DFT results

amorphous In-Zn-O with In:Zn = 1:5, Zn atom (bonded to 4 O; 2.46 Å from the defect) at interstitial H (charge -1; as a hydroxyl; nearest metals In at 2.3 Å, Zn at 2.4 Å, Zn at 2.5 Å, Zn at 2.5 Å and Zn at 2.6 Å) by HSE06 on r²SCAN geometries (remark: such values missed their lab check; a learned potential made the glass; metals trap two of the electrons, and in HSE06 such forms are almost never as stable as charge +1) → ⁶⁷Zn quadrupolar coupling constant C_Q -21.7 MHz
amorphous Si₃N₄ with 4.3×10¹⁴ cm⁻² NH₂ and 4.3×10¹⁴ cm⁻² NH, reaction N-H* + AlCl3 → N-AlCl2* + HCl, 1.16 nm² supercell by r²SCAN+rVV10 (remark: this method missed its lab check on barriers; its edge-sharing tetrahedra may be unusually reactive; one patch of a glass that a learned potential made; the slab has a lower form) → barrier height measured from the adsorbed state 1.10 eV, TS energy relative to separated reactants -1.43 eV
Si–N bond cleavage by aqueous HF₂⁻ in the silicon nitride cluster model Si(NH₂)F₂-NH₂, explicit solvation by 3 further H2O, 1 mol dm⁻³ etchant, by an associative mechanism by PBE0-D3(BJ)/SMD//B3LYP-D4 (remark: this method missed its lab check; ωB97M-V's Si-N barriers are far below those from measured etch rates) → ΔG‡(25 °C, largest rise from reactants or any earlier minimum) 41.4 kJ/mol, log10(k_Eyring/s⁻¹) per bond at 25 °C with 1 mol/L etchant 5.5
unsaturated Ga bond with As_2O back-bonds near the interface of Al₂O₃ on cation-terminated In₀.₅Ga₀.₅As(001), 0.3 Å into the In0.5Ga0.5As from interface 2, the lower cation-terminated (001) face of In0.5Ga0.5As against Al2O3, Fermi level at the VBM of In0.5Ga0.5As, against H2 molecules by HSE06 hybrid DFT (remark: one site in one model; its depth differs with its charge; not checked against measurements) → E_f from the H-passivated site, q = -1 1.64 eV